Relaxed structures from a DFT study of interstitial O near the interface of orthorhombic Hf0.5Zr0.5O2(100) on amorphous SiO2

They can include metastable forms and reference structures, such as a clean host or a free molecule. Learned potentials proposed many of the starting structures, and made any amorphous part.

A periodic cell (Hf25O175Si37Zr25, charge +2), relaxed in r2SCAN:
262
Lattice="11.3069 0 0 0.0483 11.343 0 0 0 25.8547" pbc="T T T"
O 9.695 7.985 0.008
O 11.19 10.273 0.041
O 2.87 5.997 0.133
O 6.719 1.079 0.162
O 4.937 7.661 0.247
O 9.294 1.896 0.293
O 0.347 6.785 0.325
O 7.262 8.844 0.253
O 2.458 10.935 0.344
O 4.869 4.144 0.395
Zr 2.39 1.847 0.988
Zr 9.097 4.118 0.959
Hf 1.086 4.983 0.997
Hf 3.588 9.354 1.128
Zr 11.299 8.616 1.203
Zr 4.646 5.859 1.314
Zr 6.831 10.705 1.265
Hf 10.451 0.616 1.433
Hf 5.896 2.786 1.352
Hf 8.222 7.402 1.404
O 8.79 10.743 1.735
O 4.233 1.606 1.783
O 10.909 3.687 1.832
O 6.596 6.2 1.857
O 1.877 8.456 1.864
O 7.669 3.326 2.433
O 5.315 10.09 2.408
O 0.926 1.089 2.465
O 2.009 3.407 2.451
O 3.155 5.588 2.63
O 8.887 5.613 2.587
O 9.903 7.934 2.559
O 6.466 1.034 2.741
O 4.162 7.912 2.678
O 11.03 10.239 2.687
O 0.68 6.136 2.931
O 5.267 4.062 2.99
O 7.477 8.672 2.973
O 3.005 10.715 2.996
O 9.773 1.62 3.11
Zr 4.6 0.522 3.634
Zr 0.236 2.856 3.638
Zr 2.418 7.333 3.638
Zr 7.054 5.121 3.66
Zr 9.259 9.706 3.726
Hf 7.935 1.819 4.024
Hf 3.415 4.089 4.016
Hf 10.288 6.313 4.023
Hf 5.651 8.594 3.98
Hf 1.249 10.888 3.987
O 3.482 1.996 4.452
O 10.315 4.25 4.516
O 5.815 6.537 4.475
O 1.231 8.8 4.489
O 8.069 11.105 4.524
O 0.498 1.285 5.04
O 5.054 10.345 5.044
O 7.279 3.563 5.065
O 2.745 5.818 5.114
O 9.554 8.103 5.064
O 1.664 3.562 5.233
O 8.458 5.839 5.233
O 6.158 1.304 5.33
O 3.926 8.088 5.269
O 10.707 10.391 5.27
O 4.669 4.256 5.712
O 0.178 6.536 5.714
O 6.943 8.818 5.694
O 2.478 11.088 5.703
O 9.154 2.022 5.756
Zr 2.3 1.811 6.293
Zr 9.092 4.089 6.31
Zr 4.567 6.352 6.292
Zr 0.053 8.642 6.279
Zr 6.838 10.904 6.301
Hf 10.351 0.641 6.617
Hf 8.106 7.434 6.608
Hf 3.648 9.688 6.626
Hf 5.844 2.89 6.669
Hf 1.347 5.142 6.659
O 6.42 6.239 7.128
O 1.916 8.572 7.127
O 4.126 1.749 7.198
O 10.935 3.98 7.161
O 8.668 10.839 7.166
O 0.816 1.139 7.612
O 7.613 3.441 7.732
O 3.125 5.67 7.693
O 9.875 7.967 7.656
O 5.398 10.247 7.704
O 11.02 10.227 7.831
O 1.977 3.404 7.936
O 8.772 5.699 7.867
O 4.286 7.977 7.864
O 6.506 1.173 7.979
O 0.727 6.28 8.343
O 9.746 1.757 8.421
O 5.231 3.987 8.419
O 7.495 8.571 8.354
O 3.047 10.828 8.366
Zr 6.945 5.226 8.926
Zr 2.484 7.448 8.87
Zr 9.193 9.754 8.895
Zr 4.73 0.649 8.985
Zr 0.161 2.906 8.956
Hf 1.198 10.873 9.143
Hf 10.195 6.455 9.203
Hf 3.414 4.052 9.342
Hf 5.684 8.729 9.316
Hf 7.914 1.929 9.353
O 1.178 8.798 9.655
O 10.309 4.391 9.825
O 5.738 6.646 9.755
O 8.196 11.261 9.942
O 3.506 1.992 9.965
O 0.574 1.25 10.139
O 2.723 5.835 10.259
O 9.571 8.177 10.267
O 7.301 3.713 10.427
O 8.387 5.995 10.443
O 10.681 10.415 10.37
O 5.059 10.466 10.354
O 3.832 8.218 10.466
O 6.161 1.479 10.643
O 1.592 3.567 10.628
O 4.658 4.31 11.048
O 0.028 6.591 11.028
O 6.961 8.941 11.018
O 9.171 2.212 11.129
O 2.24 10.918 11.053
Zr 4.449 6.416 11.425
Zr 0.09 8.714 11.447
Zr 2.172 1.604 11.515
Zr 9.059 4.284 11.493
Hf 10.049 0.461 11.699
Zr 6.763 11.007 11.709
Hf 1.241 5.287 11.859
Hf 8.2 7.553 11.903
Hf 5.925 3.09 12.137
O 1.883 8.354 12.229
Hf 3.463 9.637 12.152
O 6.321 6.295 12.398
O 10.881 4.014 12.532
O 8.498 11.142 12.59
O 0.291 1.506 12.661
O 3.024 5.861 12.842
O 3.503 0.985 12.928
O 9.855 8.222 12.894
O 8.821 5.82 13.004
O 4.572 7.95 12.96
O 10.994 10.339 12.951
O 5.21 10.431 13.144
O 6.113 1.315 13.157
O 1.913 3.318 13.268
O 7.544 3.779 13.252
Si 0.301 2.908 13.451
O 4.545 3.449 13.595
Si 5.951 7.409 13.589
O 7.274 8.263 13.628
Si 4.817 0.554 13.806
O 0.811 5.927 13.768
Si 10.34 9.299 14.036
O 2.648 9.89 14.017
Si 8.009 5.061 14.195
Si 2.295 6.157 14.332
Si 3.171 3.538 14.407
O 0.331 8.702 14.779
O 11.075 2.735 14.911
O 5.614 6.454 14.914
O 2.612 7.502 15.136
Si 1.898 8.958 15.108
O 2.868 4.912 15.19
O 6.839 5.762 15.197
O 9.233 9.626 15.156
O 4.748 0.702 15.424
O 9.02 4.888 15.439
O 2.849 2.365 15.474
O 0.364 0.314 15.967
Si 11.069 1.786 16.223
Si 4.084 1.858 16.392
O 9.588 7.349 16.42
O 5.032 3.182 16.547
O 9.512 1.6 16.606
Si 9.276 8.935 16.645
O 1.865 9.614 16.598
Si 9.522 5.764 16.736
Si 0.614 10.511 17.121
O 10.915 5.07 17.181
O 7.487 3.098 17.307
O 0.559 2.618 17.353
O 7.863 9.138 17.448
O 10.546 9.658 17.377
Si 6.028 3.602 17.759
O 3.646 1.419 17.889
Si 8.691 2.199 17.863
O 8.607 5.569 18.031
Si 11.125 3.8 18.18
O 6.076 5.17 18.181
O 0.968 11.301 18.487
O 8.068 0.97 18.694
O 9.733 3.124 18.709
Si 7.135 8.914 18.913
O 5.56 2.742 19.048
Si 7.354 5.812 18.99
O 5.517 9.063 19.183
O 7.368 7.379 19.319
Si 4.244 1.858 19.354
O 0.726 4.25 19.411
O 1.282 6.881 19.679
O 7.848 9.967 19.914
Si 0.367 10.943 19.948
Si 8.494 0.078 19.969
O 10.127 11.29 20.006
O 4.679 0.528 20.137
O 0.568 9.362 20.075
O 3.301 2.677 20.41
O 7.509 5.047 20.403
Si 1.192 5.422 20.383
O 3.11 8.711 20.38
Si 1.573 8.221 20.551
Si 4.716 8.791 20.589
O 2.668 5.137 20.952
O 1.042 0.422 21.125
O 5.113 4.358 21.225
O 8.068 0.875 21.286
O 5.219 7.44 21.339
Si 3.595 3.926 21.434
Si 4.707 0.159 21.716
Si 6.628 4.612 21.683
O 0.19 5.515 21.66
O 5.07 9.929 21.697
O 1.114 7.931 22.09
O 7.264 3.254 22.262
O 3.301 0.428 22.426
Si 7.28 1.657 22.417
O 5.787 1.051 22.52
Si 1.72 0.636 22.556
O 6.544 5.772 22.824
Si 0.464 6.622 22.809
Si 5.502 7.013 22.873
O 3.374 3.695 23.037
O 1.413 2.108 23.176
O 4.115 6.668 23.638
O 10.417 6.784 23.676
O 1.235 10.909 23.669
O 8.101 1.395 23.797
O 1.618 6.186 23.845
O 6.176 8.213 23.756
Si 2.508 2.872 24.124
Si 2.84 6.915 24.618
O 3.355 1.801 24.998
O 2.652 8.43 25.183
Si 7.918 1.914 25.282
Si 10.198 6.446 25.253
Si 5.874 8.674 25.254
Si 1.131 11.105 25.251
O 1.853 3.593 25.492
O 10.695 4.804 25.538
O 5.198 10.102 25.642
O 7.423 3.416 25.651
O 0.592 1.232 25.783
O 8.653 5.901 25.816

A periodic cell (Hf25O175Si37Zr25, charge +2), relaxed in r2SCAN:
262
Lattice="11.3069 0 0 0.0483 11.343 0 0 0 25.8547" pbc="T T T"
O 11.192 10.271 0.031
O 2.868 5.995 0.121
O 6.738 1.075 0.159
O 4.94 7.659 0.223
O 7.268 8.834 0.24
O 9.309 1.904 0.313
O 0.351 6.773 0.299
O 2.461 10.922 0.337
O 4.863 4.117 0.408
Zr 2.417 1.841 0.958
Zr 9.116 4.121 0.958
Hf 1.09 4.975 0.964
Hf 3.585 9.326 1.077
Zr 11.311 8.601 1.173
Zr 6.846 10.693 1.248
Zr 4.651 5.854 1.281
Hf 10.473 0.608 1.427
Hf 5.913 2.779 1.361
Hf 8.236 7.395 1.385
O 8.807 10.736 1.73
O 4.256 1.585 1.765
O 10.928 3.689 1.835
O 6.602 6.189 1.848
O 1.885 8.441 1.857
O 7.695 3.317 2.441
O 5.332 10.078 2.383
O 0.95 1.082 2.451
O 2.036 3.401 2.452
O 9.923 7.924 2.542
O 3.202 5.58 2.637
O 8.904 5.609 2.582
O 6.491 1.02 2.743
O 4.178 7.909 2.656
O 11.052 10.228 2.676
O 0.71 6.131 2.923
O 5.296 4.026 3.009
O 7.499 8.667 2.959
O 3.026 10.707 2.992
O 9.803 1.612 3.112
Zr 4.612 0.504 3.608
Zr 0.269 2.849 3.621
Zr 7.071 5.113 3.648
Zr 2.438 7.325 3.609
Zr 9.282 9.695 3.705
Hf 7.964 1.813 4.016
Hf 3.442 4.077 4.01
Hf 10.316 6.306 4.005
Hf 5.67 8.585 3.951
Hf 1.273 10.878 3.963
O 3.514 1.984 4.447
O 10.351 4.246 4.514
O 5.83 6.528 4.466
O 1.263 8.791 4.485
O 8.109 11.099 4.522
O 0.532 1.274 5.022
O 9.592 8.093 5.049
O 5.087 10.335 5.018
O 7.312 3.557 5.064
O 2.772 5.812 5.118
O 1.699 3.55 5.249
O 8.483 5.833 5.215
O 6.199 1.297 5.342
O 3.956 8.083 5.256
O 10.734 10.381 5.26
O 4.699 4.251 5.725
O 0.205 6.522 5.715
O 6.982 8.81 5.67
O 2.504 11.079 5.695
O 9.192 2.019 5.758
Zr 2.332 1.791 6.276
Zr 9.129 4.088 6.29
Zr 4.588 6.347 6.274
Zr 0.101 8.633 6.259
Zr 6.88 10.884 6.28
Hf 10.4 0.63 6.587
Hf 8.151 7.432 6.58
Hf 3.676 9.676 6.598
Hf 5.881 2.879 6.657
Hf 1.378 5.139 6.654
O 6.449 6.238 7.104
O 1.951 8.559 7.13
O 4.156 1.75 7.193
O 10.976 3.976 7.166
O 8.704 10.85 7.18
O 0.851 1.136 7.588
O 9.919 7.961 7.64
O 7.642 3.436 7.715
O 3.163 5.656 7.711
O 5.424 10.235 7.657
O 8.807 5.697 7.838
O 11.071 10.222 7.818
O 4.299 7.985 7.863
O 6.546 1.157 7.99
O 2.017 3.403 7.982
O 7.539 8.566 8.329
O 9.813 1.754 8.424
O 0.778 6.272 8.352
O 3.09 10.833 8.366
O 5.248 3.967 8.452
Zr 6.953 5.255 8.893
Zr 2.523 7.445 8.883
Zr 9.262 9.743 8.877
Zr 4.75 0.642 8.954
Zr 0.197 2.899 8.957
Hf 1.244 10.846 9.141
Hf 10.233 6.442 9.175
Hf 7.989 1.914 9.306
Hf 3.424 4.071 9.343
Hf 5.719 8.721 9.275
O 5.686 6.62 9.688
O 1.238 8.785 9.661
O 10.338 4.376 9.824
O 3.601 2.007 10.041
O 8.366 11.279 9.999
O 0.716 1.25 10.097
O 9.634 8.173 10.245
O 2.754 5.84 10.31
O 5.173 10.479 10.267
O 7.332 3.698 10.365
O 8.415 5.999 10.39
O 10.764 10.403 10.362
O 3.912 8.249 10.546
O 6.287 1.415 10.632
O 1.646 3.566 10.724
O 7.048 8.973 10.938
O 11.33 6.561 11.027
O 4.798 4.381 11.063
O 2.305 10.876 11.123
O 9.166 2.233 11.151
Zr 9.065 4.317 11.479
Zr 4.445 6.49 11.49
Zr 0.159 8.688 11.463
Zr 2.196 1.589 11.553
Hf 9.963 0.41 11.656
Zr 6.76 10.91 11.716
Hf 8.263 7.579 11.841
Hf 6.062 2.978 11.93
Hf 1.235 5.298 11.901
O 6.391 6.469 12.145
O 1.883 8.231 12.279
Hf 3.373 9.556 12.317
O 3.987 2.987 12.534
O 10.837 4.035 12.539
O 0.244 1.499 12.563
O 8.45 11.168 12.644
O 9.905 8.202 12.895
O 10.97 10.349 12.94
O 3.052 5.759 12.95
O 8.768 5.832 12.988
O 3.376 0.864 13.122
O 5.208 10.401 13.142
O 6.001 1.355 13.18
O 7.42 3.837 13.197
O 4.621 7.807 13.202
Si 0.106 2.835 13.436
O 1.697 3.272 13.534
O 7.31 8.354 13.533
Si 6.123 7.308 13.576
O 4.237 3.437 13.814
O 0.788 5.95 13.783
Si 4.798 0.492 13.858
Si 10.338 9.306 14.035
Si 7.789 5.174 14.131
O 2.702 9.887 14.174
Si 2.252 6.175 14.384
O 6.466 6.056 14.592
Si 2.779 3.504 14.734
O 10.701 2.553 14.807
O 0.318 8.734 14.813
O 9.207 9.643 15.135
O 2.568 7.496 15.221
Si 1.873 8.968 15.206
O 2.682 4.94 15.392
O 4.74 0.673 15.476
O 8.653 4.975 15.47
O 2.725 2.259 15.712
O 0.252 0.261 15.948
Si 10.871 1.697 16.182
O 9.455 7.368 16.395
Si 4.076 1.772 16.49
O 4.948 3.159 16.562
Si 9.181 8.958 16.626
O 9.369 1.444 16.691
Si 9.358 5.787 16.702
O 1.781 9.6 16.704
O 10.761 5.042 17.014
O 0.405 2.638 17.195
Si 0.507 10.501 17.151
O 7.412 3.068 17.297
O 7.757 9.167 17.418
O 10.439 9.649 17.405
Si 5.972 3.614 17.753
Si 8.589 2.165 17.908
O 3.718 1.305 17.989
Si 11.011 3.819 18.066
O 6.039 5.193 18.111
O 8.58 5.583 18.084
O 0.783 0.022 18.48
O 9.662 3.122 18.67
O 7.943 1.006 18.809
Si 7.055 8.926 18.896
Si 7.286 5.82 18.987
O 5.519 2.81 19.073
O 5.446 9.097 19.197
O 0.634 4.315 19.265
O 7.272 7.387 19.288
Si 4.285 1.84 19.436
O 1.234 6.902 19.645
O 7.808 9.933 19.907
Si 8.415 0.054 20.024
O 0.54 9.391 20.044
Si 0.294 10.969 19.957
O 10.05 11.297 20.049
O 4.836 0.58 20.249
Si 1.121 5.426 20.309
O 3.271 2.629 20.438
O 7.421 5.035 20.385
O 3.063 8.709 20.398
Si 1.52 8.232 20.536
Si 4.668 8.79 20.612
O 2.589 5.087 20.863
O 0.987 0.44 21.123
O 5.033 4.384 21.214
O 5.194 7.432 21.331
O 7.971 0.772 21.373
Si 3.525 3.921 21.424
O 0.151 5.506 21.613
Si 6.553 4.589 21.671
O 5.019 9.906 21.742
Si 4.711 0.144 21.808
O 1.038 7.931 22.061
O 7.165 3.206 22.215
O 3.259 0.435 22.393
Si 1.682 0.647 22.549
Si 7.23 1.625 22.481
O 5.762 0.983 22.705
O 6.507 5.743 22.817
Si 0.433 6.601 22.781
Si 5.481 7 22.867
O 3.316 3.718 23.027
O 1.375 2.117 23.164
O 4.096 6.67 23.631
O 10.393 6.745 23.66
O 6.185 8.191 23.739
O 1.218 10.908 23.659
O 8.141 1.449 23.811
O 1.605 6.191 23.81
Si 2.48 2.865 24.118
Si 2.817 6.918 24.611
O 3.327 1.776 24.961
Si 10.196 6.433 25.246
O 2.642 8.439 25.159
Si 5.885 8.668 25.232
Si 1.137 11.099 25.242
Si 7.937 1.925 25.304
O 1.851 3.584 25.492
O 10.692 4.79 25.53
O 5.212 10.098 25.613
O 7.429 3.421 25.67
O 0.598 1.225 25.777
O 8.651 5.894 25.811
O 9.698 7.98 25.843

A periodic cell (Hf25O175Si37Zr25), relaxed in r2SCAN:
262
Lattice="11.3069 0 0 0.0483 11.343 0 0 0 25.8547" pbc="T T T"
O 9.687 7.987 0.009
O 11.191 10.265 0.031
O 6.732 1.064 0.164
O 2.878 6.003 0.158
O 4.95 7.643 0.226
O 7.266 8.834 0.248
O 9.307 1.886 0.297
O 0.348 6.778 0.313
O 4.867 4.103 0.409
O 2.448 10.914 0.376
Zr 2.422 1.838 0.957
Zr 9.117 4.122 0.956
Hf 1.095 4.973 0.954
Hf 3.559 9.295 1.062
Zr 11.298 8.602 1.191
Zr 4.646 5.833 1.295
Zr 6.837 10.686 1.275
Hf 10.468 0.606 1.439
Hf 5.91 2.773 1.37
Hf 8.231 7.394 1.4
O 8.803 10.732 1.737
O 4.253 1.583 1.777
O 10.923 3.683 1.829
O 6.6 6.184 1.854
O 1.868 8.435 1.876
O 7.693 3.314 2.439
O 2.031 3.405 2.446
O 5.323 10.077 2.406
O 0.943 1.083 2.461
O 8.902 5.605 2.581
O 9.915 7.921 2.559
O 6.487 1.015 2.746
O 3.208 5.577 2.664
O 4.166 7.908 2.659
O 11.043 10.23 2.688
O 0.706 6.121 2.932
O 5.291 4.019 3.01
O 7.486 8.67 2.962
O 3.016 10.713 3.028
O 9.792 1.612 3.111
Zr 4.602 0.501 3.625
Zr 0.267 2.847 3.623
Zr 2.429 7.323 3.622
Zr 7.065 5.11 3.655
Zr 9.275 9.693 3.726
Hf 7.952 1.809 4.024
Hf 3.432 4.071 4.025
Hf 10.312 6.298 4.016
Hf 5.654 8.585 3.966
Hf 1.264 10.879 3.985
O 3.496 1.979 4.456
O 10.335 4.236 4.512
O 5.822 6.524 4.466
O 1.251 8.787 4.496
O 8.095 11.096 4.525
O 0.513 1.277 5.035
O 5.068 10.332 5.04
O 7.298 3.552 5.07
O 2.757 5.809 5.129
O 9.579 8.086 5.055
O 1.685 3.549 5.24
O 8.472 5.826 5.212
O 6.181 1.291 5.333
O 3.95 8.076 5.271
O 10.723 10.376 5.274
O 4.687 4.244 5.72
O 0.192 6.514 5.72
O 6.969 8.807 5.667
O 2.481 11.071 5.721
O 9.172 2.01 5.756
Zr 2.316 1.793 6.297
Zr 9.115 4.081 6.301
Zr 4.575 6.339 6.289
Zr 0.096 8.627 6.278
Zr 6.852 10.887 6.295
Hf 10.372 0.628 6.612
Hf 8.134 7.427 6.585
Hf 3.656 9.671 6.632
Hf 5.865 2.872 6.671
Hf 1.374 5.13 6.667
O 6.435 6.23 7.105
O 1.941 8.546 7.141
O 4.146 1.731 7.194
O 10.959 3.973 7.16
O 8.685 10.823 7.17
O 0.833 1.12 7.602
O 9.902 7.957 7.636
O 7.633 3.433 7.738
O 3.159 5.643 7.71
O 5.418 10.22 7.681
O 8.797 5.69 7.825
O 11.047 10.213 7.833
O 4.284 7.971 7.89
O 6.539 1.15 7.977
O 1.988 3.386 7.953
O 0.775 6.272 8.349
O 7.517 8.539 8.322
O 9.769 1.758 8.408
O 5.245 3.949 8.425
O 3.073 10.814 8.378
Zr 6.945 5.239 8.903
Zr 2.533 7.41 8.925
Zr 9.216 9.744 8.889
Zr 4.758 0.634 8.988
Zr 0.169 2.881 8.958
Hf 1.228 10.829 9.147
Hf 10.226 6.441 9.161
Hf 5.705 8.686 9.318
Hf 7.93 1.944 9.358
Hf 3.428 4.03 9.355
O 5.693 6.585 9.714
O 1.254 8.78 9.669
O 10.341 4.391 9.803
O 3.509 1.953 9.981
O 8.337 11.31 9.981
O 0.625 1.21 10.113
O 9.639 8.172 10.223
O 2.744 5.804 10.296
O 5.121 10.441 10.288
O 8.419 6.014 10.367
O 10.728 10.386 10.361
O 7.283 3.732 10.453
O 6.208 1.44 10.626
O 3.928 8.148 10.621
O 1.597 3.541 10.677
O 7.091 9.027 10.88
O 4.657 4.249 11.038
O 11.324 6.579 11.013
O 9.195 2.259 11.095
O 2.294 10.856 11.148
Zr 2.164 1.569 11.528
Zr 9.059 4.342 11.474
Zr 0.158 8.703 11.461
Hf 9.977 0.445 11.632
Zr 4.495 6.307 11.562
Zr 6.744 10.988 11.694
Hf 8.281 7.624 11.805
Hf 1.2 5.281 11.871
Hf 6.011 3.175 12.157
O 6.468 6.471 12.158
O 1.834 8.268 12.33
Hf 3.398 9.489 12.289
O 10.823 4.031 12.527
O 0.228 1.512 12.599
O 8.446 11.23 12.616
O 2.93 5.851 12.874
O 9.906 8.261 12.888
O 10.97 10.405 12.941
O 3.42 1.123 13.045
O 8.883 5.916 12.953
O 5.15 10.499 13.084
O 6.039 1.417 13.183
O 7.667 3.865 13.226
O 4.663 7.748 13.253
Si 0.159 2.875 13.427
O 1.754 3.319 13.378
O 7.303 8.469 13.441
O 4.268 3.417 13.572
O 5.196 4.554 13.557
Si 6.197 7.341 13.578
Si 4.76 0.599 13.796
O 0.72 5.925 13.789
Si 10.342 9.363 14.023
Si 7.977 5.244 14.136
O 2.75 9.909 14.161
Si 2.191 6.197 14.346
Si 2.915 3.548 14.532
O 6.741 6.208 14.648
O 0.317 8.814 14.824
O 10.882 2.669 14.871
O 9.209 9.664 15.141
O 2.511 7.502 15.208
Si 1.894 9.006 15.169
O 2.756 4.953 15.257
O 4.719 0.73 15.429
O 8.858 5.005 15.462
O 2.755 2.358 15.589
O 0.328 0.322 15.978
Si 10.977 1.769 16.212
Si 4.059 1.853 16.414
O 9.548 7.409 16.45
O 4.984 3.202 16.535
Si 9.229 8.994 16.633
O 9.447 1.536 16.665
Si 9.46 5.824 16.734
O 1.819 9.62 16.688
O 10.853 5.098 17.132
Si 0.565 10.531 17.148
O 0.477 2.658 17.296
O 7.449 3.11 17.29
O 7.799 9.183 17.429
O 10.472 9.717 17.405
Si 5.994 3.634 17.732
O 3.669 1.401 17.92
Si 8.635 2.209 17.884
Si 11.064 3.838 18.143
O 6.061 5.21 18.124
O 8.599 5.605 18.065
O 0.851 0.01 18.506
O 9.684 3.154 18.697
O 7.988 1.021 18.753
Si 7.077 8.941 18.894
O 5.534 2.808 19.041
Si 7.317 5.839 18.981
O 5.461 9.081 19.181
O 7.312 7.406 19.3
Si 4.261 1.874 19.374
O 0.667 4.293 19.373
O 1.26 6.898 19.687
O 7.792 9.979 19.906
Si 8.433 0.088 19.992
Si 0.312 10.965 19.963
O 10.064 11.291 20.012
O 0.538 9.383 20.069
O 4.767 0.574 20.16
O 3.286 2.667 20.415
O 7.452 5.061 20.386
Si 1.156 5.433 20.38
O 3.074 8.733 20.399
Si 1.535 8.241 20.564
Si 4.682 8.803 20.603
O 2.628 5.113 20.932
O 0.962 0.442 21.149
O 5.072 4.374 21.214
O 8.011 0.845 21.328
O 5.188 7.45 21.343
Si 3.562 3.92 21.446
Si 4.699 0.174 21.734
Si 6.585 4.619 21.675
O 0.175 5.525 21.67
O 5.055 9.942 21.7
O 1.066 7.947 22.092
O 7.223 3.252 22.232
O 3.258 0.436 22.351
Si 7.245 1.661 22.452
Si 1.686 0.659 22.562
O 5.754 1.052 22.588
O 6.52 5.776 22.812
Si 0.455 6.628 22.833
Si 5.472 7.017 22.884
O 3.37 3.682 23.042
O 1.389 2.139 23.151
O 4.102 6.661 23.651
O 10.404 6.778 23.687
O 6.174 8.217 23.743
O 1.238 10.923 23.675
O 8.104 1.426 23.804
O 1.622 6.21 23.852
Si 2.502 2.851 24.137
Si 2.837 6.939 24.662
O 3.302 1.725 24.96
O 2.673 8.47 25.154
Si 5.883 8.671 25.25
Si 7.928 1.911 25.305
Si 10.194 6.443 25.275
Si 1.143 11.098 25.263
O 1.87 3.583 25.493
O 10.689 4.796 25.527
O 5.211 10.099 25.631
O 7.431 3.411 25.66
O 0.592 1.223 25.786
O 8.643 5.898 25.815
